Calculated properties

crystal & system & theory & remark & E$_{sol}$ (ref. bulk La) [eV] & solution energy relative to a free lanthanum atom [eV] \\
\hline
La atom inserted into amorphous Al$_2$O$_3$ & q = +1, midgap Fermi level, mean over the most stable site in each supercell & r2SCAN & not checked against measurements; a learned potential made the glass; charge or spin leaves the guest in some cells & -1.07 & -5.00 \\